With DFT-HSE06, we obtain for F_{i} (q = 0) in CdFe2O4 (cadmium iron oxide) [I4_1/amd] (relative to the pure elements, supercell of 28 atoms) a ΔEf of 0.4 eV.
Calculations on In_{Nb} in Ta2NbMoSe8 (tantalum niobium molybdenum selenide) [P-6m2] (substituted fraction x = 1/4) with r2SCAN+D3(BJ) yield an a of 3.428 Å, a c of 25.97 Å, a mean distance between the dopant and its 6 nearest neighbours of 2.713 Å and a relative change in mean atomic volume of 1.107 %.
Calculations on the (11-20) face of Mg2PbS3 (magnesium lead sulfide) [P-3m1] (9.5 Å thin film) with DFT-PBEsol yield an electron affinity (EA) of 3.7 eV.
With DFT (LDA), we obtain for H_{i} (q = 0) in Ba5InAl5 intermetallic [P-6m2] (33-atom host supercell) a density of states within about 0.4 eV of the Fermi energy of 0.599 states/eV per atom.
With DFT-r2SCAN, we obtain for the (10-10) surface of V2Fe [P-3m1] (14.0 Å film) a ⟨dNN⟩ of 2.400 Å, a slab thickness between the outermost nuclei of 12.87 Å and a smallest interatomic separation of 2.196 Å.
With DFT (LDA), we obtain for the (110) face of FeZn2 intermetallic [I4/mmm] (3.6 Å thin film) (remark: doubtful: it includes the strain energy of another functional's geometry) a surface formation energy of 2.2 J m⁻².
With DFT-PBEsol, we obtain for In10N2AsP3Sb4 [Pm] an avg. distance from P to its 4 NNs of 2.559 Å and an avg. distance from As to its 4 NNs of 2.619 Å.
Calculations on Ga_{Pt} in HfIrPtNi intermetallic [Pmmm] (substituted fraction x = 1/8) with DFT-r2SCAN yield a density of states within about 0.4 eV of the Fermi energy of 0.428 states/eV per atom, a spin polarisation of the electronic states near the Fermi level of -27.58 %, a net μ_spin per cell of 2.889 μB and a largest atomic spin magnetic moment of 0.324 μB.
Calculations on the (001) face of NaMoF6 (sodium molybdenum fluoride) [Fm-3m] (12.6 Å thin film) with DFT-HSE06 yield a largest atomic spin magnetic moment of 0.622 μB.
Calculations on Zr_{Ta} (site 1 of 2) in Bi4Ta2O11 (bismuth tantalum oxide) [P-1] (substituted fraction x = 1/4) with MACE-MPA-0 (machine-learned potential) yield a substitution energy of 0.4 eV.
With DFT-PBEsol, we obtain for the (100) face of ZrMoGe (zirconium molybdenum germanide) [Pnma] (3.5 Å thin film) a surface formation energy of 2.6 J m⁻².
With DFT-HSE06, we obtain for the (110) face of YScAuAg intermetallic [P4mm] (9.7 Å thin film) a workfunction of 3.4 eV.
With PET-MAD-S 1.6 (machine-learned potential), we obtain for Mg3Sc4Al [P4/mmm] a volume per atom of 22 Å3/atom.
With DFT (LDA), we obtain for a 2D slab of SnHf2S5Se [Cm] (1 monolayer) (remark: doubtful: it includes the strain energy of another functional's geometry) a ΔEf of -1.2 eV per atom.
With r2SCAN+D3(BJ), we obtain for Au_{La} (q = 0) (site 1 of 3) in La5Rh2Au intermetallic [Fmmm] (32-atom host supercell) a density of states within about 0.4 eV of the Fermi energy of 0.909 states/eV per atom.
With r2SCAN+SOC, we obtain for the (110) face of YPt2Ge (yttrium platinum germanide) [Pnma] (7.6 Å thin film) a workfunction of 4.2 eV.
With r2SCAN+D3(BJ), we obtain for Cd2SnS2Se [P3m1] a volume per atom of 22 Å3/atom.
Calculations on GeBi2Te4 [Cm] with DFT-HSE06 yield a calculated Eg of 0.6 eV. Measurements on GeBi2Te4 (R-3m) find an optical gap of 0.23 eV (298 K).
Calculations on HfPd5In4 intermetallic [P4/mmm] with DFT-r2SCAN yield a density of states within about 0.2 eV of the Fermi energy of 0.331 states/eV per atom.
Calculations on the (110) face of V5MoFe4 intermetallic [P4/mmm] (8.2 Å thin film) with DFT-r2SCAN (remark: doubtful) yield a workfunction of 4.5 eV.
Calculations on Ni_{Pt} (13-fold site) in Mg5Pt6Al intermetallic [Immm] (substituted fraction x = 1/12) with DFT-r2SCAN yield a density of states within about 0.4 eV of the Fermi energy of 0.231 states/eV per atom.
With r2SCAN+SOC, we obtain for Zr_{i} (q = 0) in TlCuZrSe3 (thallium copper zirconium selenide) [Cmcm] (relative to the pure elements, supercell of 36 atoms) (remark: doubtful: it includes the strain energy of another functional's geometry) a ΔEf of 1.0 eV.
With TM, we obtain for cubic Laves phase Cr2Ta a density of states within about 0.4 eV of the Fermi energy of 1.034 states/eV per atom.
With MACE-MPA-0+D3(BJ) (machine-learned potential), we obtain for S_{O} in 2H delafossite AlCuO2 (substituted fraction x = 1/16) a substitution energy of 4.5 eV.
With DFT-HSE06, we obtain for BaTiH4 (barium titanium hydride) [R-3m] (remark: doubtful: the cell's symmetry or starting geometry may have kept it from a lower structure) a density of states within about 0.4 eV of the Fermi energy of 0.304 states/eV per atom.
With MACE-MPA-0 (machine-learned potential), we obtain for Ta5Mo2 [I4/mmm] a ΔEf of -0.1 eV per atom.
With DFT-PBEsol, we obtain for the (010) face of Mg2HgSe3 (magnesium mercury selenide) [Cc] (6.4 Å thin film) a calculated direct band gap of 1.914 eV.
Calculations on the (100) face of Rb2AgVSe4 (rubidium silver vanadium selenide) [Fddd] (4.4 Å thin film) with DFT-HSE06 yield an electron affinity (EA) of 3.6 eV.
Calculations on the (10-11) surface of Ag2Cu3 [R-3m] (9.4 Å film) with DFT-HSE06 (remark: doubtful: it includes the strain energy of another functional's geometry) yield a surface formation energy of 1.0 J m⁻².
With HSE06+D3(BJ), we obtain for a neutral Se vacancy (site 4 of 5) in Ga6Al2Se5S3 [P3m1] (48-atom cell) a calculated width of the largest electronic gap close to EF of 0.971 eV and a calculated energy separation between the highest filled and lowest empty states of 0.971 eV.
Calculations on Y3Cu2 [Cmmm] with DFT-HSE06 yield a density of states within about 0.2 eV of the Fermi energy of 0.675 states/eV per atom.
Calculations on WRh5 intermetallic [P-62m] with DFT-PBEsol yield a density of states within about 0.4 eV of the Fermi energy of 1.018 states/eV per atom.